Simulation summary

Compound & Symmetry & Case & Theory & Remark & Result & lab value \\
\hline
LaRu2Si2N & I4/mmm, #139 & - & PBEsol+DMFT & - & largest persistent d-electron local moment in the paramagnet 0.055 Bohr magnetons; maximum short-time (τ = 0) d-shell moment 1.420 Bohr magnetons & - \\
Ti3Ru3Ir2PtSn3 & Imm2, #44 & - & DFT-LDA & - & DOS near EF (about ±0.4 eV) 0.410 states/eV per atom & - \\
YMoN3 & P2_1/m, #11 & (110) facet, 6.0 Å slab & HSE & - & mean nearest-neighbor separation 1.917 Å; film thickness (nucleus to nucleus) 4.654 Å; minimum distance between any two atoms 1.718 Å & - \\
Mn5B3 & Fmmm, #69 & neutral point defect V_B (10-fold site), 32-atom supercell, Mn-rich conditions & GGA-PBEsol & doubtful: it relaxed to a cell whose proportions differ from the given one's by over 8% & defect formation energy 1.47 eV & - \\
cubic yttrium(III) oxide & Ia-3, #206 & - & PBE0 & - & calculated largest eigenvalue gap in the neighborhood of the Fermi level 6.372 eV; calculated gap between the highest occupied and lowest unoccupied levels 6.372 eV & band gap = 5.6 eV (approximate) \\
La6In2Sb & - & (10-10)-oriented film, about 8 Å thick, orientation given in the ordered crystal's axes, with aluminum in place of the outermost indium & GGA-PBEsol & - & DOS near EF (about ±0.2 eV) 1.623 states/eV per atom & - \\
Ru6Pt & P-3m1, #164 & - & HSE & - & ΔHf 0.01 eV per atom & - \\
CA2 & C2/c, #15 & point defect Ni_Al (site 2 of 2), 1/16 substitution & HSE & - & calculated largest eigenvalue gap in the neighborhood of the Fermi level 3.392 eV; calculated gap between the highest occupied and lowest unoccupied levels 3.392 eV; total magnetic moment per cell 3 Bohr magnetons; highest spin moment of any atom 2.082 Bohr magnetons & - \\
Cd4Zn2Se5Te & Cm, #8 & neutral point defect V_Zn (next to 2 Se and 2 Te), supercell size: 36 atoms & GGA-PBEsol & doubtful & total magnetic moment per cell 0.398 Bohr magnetons; highest spin moment of any atom 0.055 Bohr magnetons & - \\
ordered Ga0.625Al0.375P & Cm, #8 & point defect Ge_P (site 4 of 8), 1/16 substitution & AM05 & doubtful: the moment doesn't fit the electron count, so bands are partly filled on this k-mesh & total magnetic moment per cell 0.556 Bohr magnetons; highest spin moment of any atom 0.111 Bohr magnetons & - \\
ordered InP0.5As0.5 & P4/mmm, #123 & - & BEEF-vdW & - & DOS near EF (about ±0.4 eV) 0.541 states/eV per atom & - \\
CoNi2Sn4 & C2/m, #12 & (110) facet, 11.3 Å slab & GGA-PBEsol & - & E_vac − EF 4.48 eV & - \\
In5Se8 & I-4m2, #119 & neutral point defect In_Se (3-fold site), 26-atom supercell, Se-rich conditions & r²SCAN & - & defect formation energy 0.88 eV & - \\
MgNi2P2 & I4/mmm & (100) surface, 5.7 Å film & HSE & - & calculated Eg 0.00 eV & - \\
PtCu6 & R-3m & (10-11) surface, 10.4 Å film & HSE & - & DOS near EF (about ±0.2 eV) 0.244 states/eV per atom & - \\
BaSrTaNbO6 & F-43m & - & PBEsol+DMFT & - & calculated Eg 0.00 eV & - \\
CaPt4Si2 & P42/mnm & Na substituting for Ca, 1 in 4 & MACE-MPA-0 (machine-learned potential) & - & ΔE_sub 1.66 eV & - \\
ordered Hf0.5Zr1.5S3 & C2/m, #12 & point defect C_S (site 2 of 2), 1/18 substitution & r2SCAN+SOC & doubtful: it includes the strain energy of another functional's geometry & ΔE_sub 2.57 eV & - \\
Pb2Sn4TeSSe4 & Cmmm & - & GAM & - & atomic volume 31.7 A^3/atom & - \\
YNi2Cu4 & I4/mmm, #139 & - & DFT-LDA & - & DOS near EF (about ±0.2 eV) 0.504 states/eV per atom & - \\
In4Sn & P4/nbm, #125 & - & r²SCAN & - & lattice parameter along the a axis 6.505 Å; c-axis lattice parameter 6.588 Å; crystal density 6.886 g/cm^3; mean nearest-neighbor separation 3.078 Å; minimum distance between any two atoms 3.074 Å & - \\
Cu2GaAlTe4 & I-42m & neutral Te vacancy, 32-atom cell, from the pure elements & r2SCAN+D4 & doubtful & defect formation energy 3.05 eV & - \\
Rh5Zn4Si & P4/mmm, #123 & (101) facet, 5.8 Å slab & HISS & doubtful: it includes the strain energy of another functional's geometry & γ_surf 2.22 J m⁻² & - \\
V9Mo2 & C2/m, #12 & (110) facet, 4.0 Å slab & HISS & - & calculated Eg 0.00 eV & - \\